{"compound": "PdNi3Si4", "space_group": "Pm, #6", "system": "+2% biaxial strain in the (100) plane", "method": "DFT-PBE", "longest Si–X distance (X = first-shell neighbor) [angstrom]": 2.782, "lattice strain perpendicular to the (100) planes [%]": -1.861}